Relaxed structures from a DFT study of Te on Si's site at the perfect 60° dislocation in Si (Fd-3m)

They can include metastable forms and reference structures, such as a clean host or a free molecule. Learned potentials proposed many of the starting structures, and made any amorphous part.

The defect in the dipole's cell (Si575Te), relaxed in r2SCAN:
576
Lattice="18.2425 -18.9558 -1.0481 21.6862 18.9558 0.6063 0 0 15.3992" pbc="T T T"
Si 23.83 -0.407 -0.181
Si 25.969 0.439 -0.191
Si 17.625 -2.769 -0.059
Si 19.842 -16.192 0.008
Si 22.12 -15.388 0.021
Si 15.473 -3.602 0.007
Si 22.108 -3.561 -0.031
Si 24.318 -2.743 -0.012
Si 15.504 -15.437 0.064
Si 15.651 -13.086 0.133
Si 22.284 -13.024 0.071
Si 24.553 -12.261 0.112
Si 17.855 -12.249 0.088
Si 17.895 -9.891 0.106
Si 24.597 -9.87 0.109
Si 20.105 -9.083 0.082
Si 13.497 -6.836 0.145
Si 20.05 -6.722 0.052
Si 26.843 -6.648 0.123
Si 15.639 -5.954 0.087
Si 22.262 -5.925 0.051
Si 29.099 -3.304 0.141
Si 11.289 -3.181 0.143
Si 13.543 -9.154 0.174
Si 26.849 -9.072 0.168
Si 29.092 -5.757 0.186
Si 11.343 -9.884 0.341
Si 31.538 -2.634 0.348
Si 10.882 -0.933 0.33
Si 32.245 -0.329 0.445
Si 9.121 -6.139 0.481
Si 38.808 -0.424 0.509
Si 34.521 0.392 0.513
Si 6.904 -6.775 0.602
Si 9.131 -3.852 0.587
Si 34.972 2.726 0.727
Si 4.98 -2.723 0.753
Si 30.807 3.839 0.894
Si 33.035 6.765 0.877
Si 5.429 -0.392 0.967
Si 7.702 0.321 1.035
Si 1.146 0.428 0.971
Si 30.818 6.125 0.999
Si 8.4 2.626 1.133
Si 28.601 9.873 1.139
Si 29.057 0.914 1.152
Si 28.651 3.162 1.338
Si 10.835 3.287 1.341
Si 10.834 5.739 1.296
Si 26.448 6.819 1.336
Si 13.068 9.051 1.314
Si 26.402 9.137 1.306
Si 24.315 13.104 1.346
Si 17.611 5.869 1.431
Si 24.311 5.924 1.394
Si 19.879 6.418 1.436
Si 13.084 6.628 1.359
Te 19.829 9.065 1.395
Si 15.314 9.868 1.371
Si 22.295 9.977 1.374
Si 15.368 12.258 1.368
Si 22.096 12.311 1.392
Si 17.629 13.032 1.408
Si 24.447 15.453 1.415
Si 15.605 2.704 1.495
Si 22.32 2.734 1.543
Si 17.822 3.504 1.515
Si 24.468 3.572 1.475
Si 17.823 15.393 1.459
Si 20.103 16.194 1.472
Si 13.967 -0.466 1.675
Si 20.542 -0.42 1.729
Si 16.109 0.371 1.665
Si 22.722 0.392 1.738
Si 27.194 -0.293 1.756
Si 18.777 -15.392 1.944
Si 18.756 -3.572 1.882
Si 25.549 -3.497 1.946
Si 14.37 -2.815 1.927
Si 20.941 -2.766 1.872
Si 16.546 -16.241 1.967
Si 18.944 -13.035 2.002
Si 21.179 -12.229 1.997
Si 21.225 -9.864 2.007
Si 16.799 -9.1 2.036
Si 23.461 -9.075 2.024
Si 16.737 -6.747 2.012
Si 23.423 -6.697 1.987
Si 18.922 -5.931 1.969
Si 25.656 -5.882 2.024
Si 12.355 -3.91 2.047
Si 27.789 -2.608 2.002
Si 14.588 -12.267 2.066
Si 14.616 -9.93 2.095
Si 27.969 -9.923 2.112
Si 30.221 -6.623 2.135
Si 12.431 -6.192 2.122
Si 32.504 -5.881 2.245
Si 10.239 -9.163 2.304
Si 32.637 -3.496 2.28
Si 34.977 -2.761 2.345
Si 31.182 0.708 2.265
Si 10.224 -6.862 2.365
Si 35.518 -0.436 2.435
Si 8.113 -2.944 2.547
Si 37.781 0.381 2.452
Si 5.858 -5.948 2.551
Si 5.922 -3.62 2.647
Si 33.974 3.607 2.668
Si 10.836 -0.901 2.775
Si 31.768 2.933 2.759
Si 34.067 5.938 2.773
Si 2.192 -0.383 2.896
Si 4.472 0.424 2.935
Si 8.558 -0.661 2.956
Si 4.963 2.755 2.994
Si 29.724 6.828 2.975
Si 29.699 9.132 3.036
Si 7.302 3.474 3.059
Si 7.423 5.862 3.093
Si 27.558 6.047 3.243
Si 9.707 6.6 3.197
Si 11.952 9.902 3.222
Si 25.33 9.952 3.228
Si 12.139 2.616 3.322
Si 14.266 5.861 3.307
Si 23.204 6.714 3.315
Si 16.413 9.045 3.313
Si 23.166 9.069 3.338
Si 18.756 12.285 3.338
Si 25.335 12.28 3.261
Si 21.005 13.048 3.341
Si 25.568 2.793 3.42
Si 14.386 3.479 3.387
Si 27.655 3.722 3.371
Si 21.032 5.871 3.411
Si 16.501 6.669 3.359
Si 21.179 15.407 3.387
Si 23.417 16.242 3.371
Si 12.682 0.298 3.502
Si 18.99 2.731 3.469
Si 21.183 3.513 3.459
Si 18.58 9.948 3.544
Si 17.219 -0.433 3.633
Si 19.385 0.385 3.628
Si 23.935 -0.396 3.687
Si 26.101 0.484 3.686
Si 22.112 -3.556 3.818
Si 17.633 -2.775 3.798
Si 24.329 -2.743 3.841
Si 19.842 -16.189 3.858
Si 15.488 -15.437 3.899
Si 22.116 -15.381 3.87
Si 22.283 -13.019 3.92
Si 17.853 -12.251 3.935
Si 20.105 -9.083 3.93
Si 20.051 -6.719 3.898
Si 15.638 -5.961 3.942
Si 22.265 -5.922 3.899
Si 15.484 -3.607 3.853
Si 11.212 -3 3.857
Si 15.644 -13.082 3.971
Si 24.551 -12.258 3.958
Si 17.894 -9.891 3.954
Si 24.596 -9.868 3.957
Si 26.848 -9.072 4.017
Si 13.509 -6.876 4.049
Si 26.839 -6.649 3.972
Si 29.086 -5.761 4.032
Si 29.084 -3.311 3.982
Si 13.547 -9.187 4.053
Si 11.34 -9.908 4.196
Si 31.505 -2.641 4.187
Si 32.073 -0.306 4.206
Si 9.13 -6.093 4.318
Si 34.418 0.405 4.321
Si 6.914 -6.748 4.445
Si 9.123 -3.793 4.412
Si 38.818 -0.43 4.363
Si 4.997 -2.732 4.621
Si 34.945 2.728 4.559
Si 33.024 6.738 4.736
Si 1.135 0.433 4.814
Si 30.814 3.78 4.768
Si 5.525 -0.409 4.858
Si 30.809 6.08 4.862
Si 7.869 0.296 4.974
Si 8.429 2.629 4.993
Si 28.605 9.898 4.984
Si 26.43 6.859 5.131
Si 26.401 9.171 5.136
Si 10.848 3.293 5.2
Si 10.839 5.742 5.151
Si 24.303 5.937 5.246
Si 13.085 6.627 5.215
Si 13.065 9.05 5.168
Si 15.312 9.859 5.242
Si 22.046 9.896 5.239
Si 15.376 12.248 5.222
Si 24.298 13.082 5.212
Si 15.603 2.713 5.345
Si 28.728 2.983 5.325
Si 24.454 3.581 5.331
Si 17.661 5.888 5.294
Si 19.87 6.688 5.297
Si 19.849 9.052 5.302
Si 22.09 12.254 5.254
Si 17.639 13.028 5.278
Si 17.829 15.392 5.312
Si 24.455 15.437 5.28
Si 20.103 16.194 5.323
Si 22.313 2.732 5.399
Si 17.821 3.522 5.371
Si 13.836 -0.509 5.498
Si 16.005 0.366 5.5
Si 20.554 -0.422 5.562
Si 22.722 0.393 5.558
Si 18.761 -3.575 5.736
Si 20.945 -2.768 5.723
Si 27.256 -0.32 5.683
Si 16.529 -16.237 5.81
Si 18.768 -15.397 5.792
Si 21.175 -12.234 5.848
Si 23.418 -6.702 5.838
Si 18.93 -5.932 5.82
Si 12.284 -3.741 5.811
Si 25.545 -3.508 5.8
Si 14.373 -2.817 5.765
Si 18.938 -13.038 5.851
Si 14.605 -12.281 5.922
Si 21.221 -9.868 5.857
Si 16.804 -9.098 5.887
Si 23.458 -9.08 5.874
Si 16.746 -6.744 5.863
Si 12.383 -6.066 5.939
Si 25.652 -5.89 5.877
Si 27.791 -2.639 5.861
Si 14.633 -9.955 5.954
Si 27.969 -9.917 5.961
Si 30.223 -6.615 5.984
Si 10.242 -9.145 6.145
Si 32.506 -5.871 6.089
Si 32.637 -3.481 6.121
Si 10.215 -6.842 6.205
Si 34.976 -2.753 6.189
Si 35.476 -0.423 6.244
Si 31.382 0.651 6.224
Si 37.76 0.384 6.282
Si 5.873 -5.946 6.407
Si 8.173 -2.945 6.421
Si 29.103 0.881 6.407
Si 5.965 -3.614 6.511
Si 34.018 3.615 6.533
Si 31.828 2.933 6.632
Si 34.084 5.943 6.629
Si 2.168 -0.382 6.726
Si 4.43 0.434 6.746
Si 4.96 2.759 6.835
Si 29.713 6.848 6.814
Si 8.759 -0.72 6.915
Si 7.301 3.488 6.9
Si 7.42 5.872 6.938
Si 29.703 9.15 6.877
Si 9.706 6.607 7.046
Si 27.582 3.891 7.134
Si 27.507 6.174 7.059
Si 11.951 9.907 7.073
Si 25.324 9.922 7.087
Si 25.352 12.26 7.115
Si 12.143 2.586 7.181
Si 14.383 3.472 7.238
Si 14.27 5.857 7.159
Si 21.018 5.904 7.22
Si 16.502 6.675 7.2
Si 23.198 6.731 7.169
Si 16.465 9.053 7.161
Si 23.142 9.084 7.15
Si 18.694 9.861 7.193
Si 18.76 12.226 7.186
Si 20.993 13.037 7.184
Si 21.169 15.394 7.235
Si 23.399 16.241 7.212
Si 18.995 2.736 7.315
Si 25.569 2.792 7.257
Si 21.18 3.543 7.304
Si 17.219 -0.426 7.448
Si 12.745 0.272 7.427
Si 23.83 -0.409 7.524
Si 19.397 0.389 7.456
Si 25.967 0.441 7.51
Si 17.625 -2.767 7.641
Si 19.839 -16.194 7.708
Si 22.118 -15.391 7.721
Si 15.474 -3.601 7.708
Si 22.109 -3.562 7.67
Si 24.318 -2.744 7.69
Si 15.504 -15.437 7.764
Si 15.65 -13.086 7.833
Si 22.282 -13.026 7.77
Si 24.552 -12.263 7.811
Si 17.854 -12.25 7.787
Si 17.895 -9.891 7.806
Si 24.594 -9.871 7.809
Si 20.105 -9.084 7.782
Si 13.497 -6.836 7.844
Si 20.05 -6.722 7.752
Si 26.843 -6.648 7.823
Si 15.639 -5.954 7.787
Si 22.261 -5.926 7.751
Si 29.099 -3.304 7.84
Si 11.289 -3.18 7.843
Si 13.544 -9.154 7.873
Si 26.847 -9.072 7.867
Si 29.092 -5.757 7.885
Si 11.344 -9.884 8.04
Si 31.538 -2.634 8.048
Si 10.882 -0.933 8.029
Si 32.244 -0.328 8.144
Si 9.121 -6.139 8.18
Si 38.804 -0.425 8.209
Si 34.52 0.394 8.212
Si 6.904 -6.776 8.302
Si 9.131 -3.852 8.287
Si 34.97 2.728 8.426
Si 4.972 -2.732 8.454
Si 30.807 3.839 8.593
Si 33.034 6.765 8.577
Si 5.424 -0.398 8.666
Si 7.699 0.317 8.735
Si 1.145 0.424 8.671
Si 30.817 6.125 8.699
Si 8.398 2.624 8.832
Si 28.596 9.873 8.838
Si 29.057 0.914 8.852
Si 28.65 3.163 9.038
Si 10.835 3.287 9.041
Si 10.835 5.74 8.995
Si 26.439 6.821 9.035
Si 13.076 9.053 9.013
Si 26.396 9.14 9.006
Si 24.288 13.082 9.046
Si 17.67 5.899 9.131
Si 24.298 5.934 9.094
Si 13.084 6.629 9.058
Si 19.879 6.701 9.13
Si 19.834 9.064 9.097
Si 15.327 9.857 9.071
Si 22.039 9.886 9.073
Si 22.085 12.244 9.091
Si 15.381 12.251 9.068
Si 17.648 13.024 9.108
Si 24.438 15.434 9.115
Si 15.616 2.715 9.195
Si 22.315 2.741 9.242
Si 17.825 3.535 9.214
Si 24.463 3.581 9.174
Si 17.824 15.388 9.158
Si 20.102 16.193 9.172
Si 13.969 -0.463 9.374
Si 20.541 -0.419 9.429
Si 16.11 0.379 9.364
Si 22.719 0.398 9.438
Si 27.194 -0.292 9.456
Si 18.776 -15.393 9.645
Si 18.756 -3.571 9.582
Si 25.55 -3.5 9.645
Si 14.371 -2.813 9.627
Si 20.941 -2.765 9.572
Si 16.545 -16.241 9.668
Si 18.943 -13.035 9.701
Si 21.178 -12.23 9.697
Si 21.224 -9.865 9.706
Si 16.799 -9.1 9.736
Si 23.46 -9.076 9.724
Si 16.737 -6.747 9.712
Si 23.422 -6.698 9.687
Si 18.922 -5.931 9.669
Si 25.656 -5.883 9.724
Si 12.356 -3.909 9.746
Si 27.789 -2.608 9.702
Si 14.588 -12.268 9.766
Si 14.616 -9.93 9.794
Si 27.967 -9.923 9.81
Si 30.222 -6.622 9.834
Si 12.432 -6.191 9.822
Si 32.507 -5.882 9.938
Si 10.24 -9.163 10.003
Si 32.637 -3.496 9.979
Si 34.976 -2.758 10.039
Si 31.182 0.708 9.965
Si 10.225 -6.862 10.065
Si 35.515 -0.434 10.134
Si 5.856 -5.951 10.25
Si 8.112 -2.945 10.247
Si 37.781 0.381 10.154
Si 5.921 -3.622 10.347
Si 33.974 3.607 10.369
Si 10.835 -0.9 10.475
Si 31.767 2.933 10.458
Si 34.067 5.938 10.473
Si 2.189 -0.386 10.597
Si 4.47 0.421 10.636
Si 8.557 -0.662 10.656
Si 4.961 2.752 10.694
Si 29.722 6.828 10.674
Si 29.7 9.132 10.732
Si 7.301 3.473 10.759
Si 7.422 5.862 10.793
Si 27.555 6.049 10.939
Si 9.706 6.6 10.896
Si 11.949 9.902 10.915
Si 25.306 9.947 10.922
Si 12.141 2.618 11.021
Si 14.274 5.865 11.002
Si 16.506 6.68 11.036
Si 23.189 6.728 11.016
Si 16.466 9.058 11.001
Si 23.137 9.083 10.985
Si 18.697 9.864 11
Si 18.764 12.23 11.026
Si 25.334 12.274 10.954
Si 20.998 13.04 11.021
Si 25.566 2.795 11.115
Si 14.387 3.483 11.082
Si 21.174 3.548 11.145
Si 27.654 3.723 11.07
Si 21.009 5.907 11.055
Si 21.177 15.397 11.085
Si 23.414 16.236 11.069
Si 12.682 0.299 11.201
Si 18.992 2.737 11.158
Si 17.219 -0.431 11.33
Si 19.384 0.391 11.324
Si 23.935 -0.397 11.382
Si 26.1 0.486 11.385
Si 22.112 -3.556 11.517
Si 17.632 -2.773 11.497
Si 24.329 -2.743 11.54
Si 19.843 -16.189 11.559
Si 15.488 -15.437 11.601
Si 22.117 -15.381 11.57
Si 22.283 -13.019 11.62
Si 17.853 -12.251 11.635
Si 20.105 -9.083 11.63
Si 20.051 -6.719 11.598
Si 15.638 -5.96 11.642
Si 22.265 -5.922 11.598
Si 15.484 -3.606 11.552
Si 11.212 -3 11.556
Si 15.644 -13.082 11.671
Si 24.551 -12.258 11.658
Si 17.894 -9.891 11.654
Si 24.596 -9.868 11.657
Si 26.848 -9.072 11.716
Si 13.509 -6.876 11.748
Si 26.84 -6.65 11.671
Si 29.086 -5.761 11.73
Si 29.085 -3.312 11.682
Si 13.547 -9.187 11.753
Si 11.34 -9.908 11.895
Si 31.505 -2.641 11.886
Si 32.073 -0.306 11.906
Si 9.131 -6.092 12.017
Si 34.418 0.405 12.023
Si 6.915 -6.748 12.142
Si 9.124 -3.793 12.11
Si 38.819 -0.43 12.065
Si 4.997 -2.732 12.32
Si 34.945 2.728 12.26
Si 33.024 6.738 12.435
Si 1.135 0.433 12.516
Si 30.815 3.78 12.468
Si 5.525 -0.409 12.559
Si 30.809 6.08 12.56
Si 7.869 0.296 12.673
Si 8.43 2.63 12.693
Si 28.607 9.898 12.68
Si 10.839 5.743 12.849
Si 26.431 6.86 12.83
Si 26.403 9.171 12.815
Si 10.849 3.293 12.898
Si 24.303 5.938 12.931
Si 13.085 6.628 12.905
Si 13.064 9.051 12.859
Si 19.848 9.054 12.895
Si 15.311 9.86 12.901
Si 22.047 9.896 12.912
Si 15.376 12.249 12.919
Si 22.091 12.254 12.935
Si 17.639 13.03 12.938
Si 24.299 13.082 12.904
Si 15.603 2.713 13.04
Si 28.728 2.982 13.023
Si 24.454 3.582 13.028
Si 17.66 5.89 12.972
Si 19.87 6.691 12.97
Si 17.829 15.393 13.004
Si 24.455 15.437 12.979
Si 20.103 16.194 13.017
Si 22.312 2.736 13.074
Si 17.82 3.523 13.061
Si 13.836 -0.509 13.196
Si 16.005 0.366 13.198
Si 22.72 0.395 13.249
Si 20.554 -0.421 13.257
Si 18.76 -3.575 13.434
Si 20.944 -2.767 13.421
Si 27.257 -0.319 13.38
Si 16.531 -16.237 13.511
Si 18.769 -15.396 13.493
Si 21.176 -12.233 13.548
Si 23.419 -6.702 13.538
Si 18.93 -5.932 13.519
Si 12.284 -3.741 13.51
Si 25.545 -3.508 13.498
Si 14.373 -2.817 13.464
Si 18.939 -13.038 13.551
Si 14.606 -12.281 13.622
Si 21.222 -9.867 13.557
Si 16.805 -9.098 13.587
Si 23.459 -9.08 13.574
Si 16.746 -6.744 13.562
Si 12.383 -6.066 13.638
Si 25.653 -5.889 13.577
Si 27.792 -2.639 13.56
Si 14.633 -9.955 13.654
Si 27.97 -9.918 13.66
Si 30.221 -6.615 13.683
Si 10.243 -9.145 13.844
Si 32.503 -5.869 13.783
Si 32.637 -3.481 13.82
Si 10.215 -6.841 13.904
Si 34.977 -2.756 13.885
Si 35.479 -0.424 13.944
Si 31.383 0.65 13.924
Si 37.761 0.384 13.983
Si 5.877 -5.944 14.104
Si 8.175 -2.944 14.12
Si 29.103 0.882 14.106
Si 5.967 -3.612 14.21
Si 34.018 3.615 14.234
Si 31.829 2.933 14.332
Si 34.084 5.943 14.329
Si 2.171 -0.378 14.427
Si 4.431 0.437 14.446
Si 4.963 2.761 14.535
Si 29.716 6.848 14.513
Si 8.76 -0.719 14.614
Si 7.302 3.49 14.6
Si 7.422 5.873 14.638
Si 29.703 9.15 14.573
Si 18.575 9.957 14.645
Si 9.707 6.607 14.745
Si 27.583 3.89 14.834
Si 27.51 6.173 14.755
Si 16.411 9.044 14.846
Si 23.174 9.072 14.797
Si 11.953 9.907 14.767
Si 25.351 9.926 14.777
Si 25.354 12.265 14.807
Si 12.142 2.585 14.879
Si 14.383 3.469 14.934
Si 14.261 5.854 14.854
Si 21.038 5.874 14.867
Si 16.497 6.665 14.878
Si 23.213 6.718 14.871
Si 18.752 12.286 14.874
Si 21.002 13.045 14.864
Si 21.171 15.404 14.933
Si 23.401 16.247 14.909
Si 18.992 2.731 15.004
Si 25.571 2.789 14.953
Si 21.185 3.514 14.993
Si 17.217 -0.428 15.145
Si 12.746 0.271 15.126
Si 19.397 0.385 15.154
